Simulation summary

At the r2SCAN+rVV10 level, Eu6HIn2N in Fm-3m shows a volume of 26.0 Å³ per atom.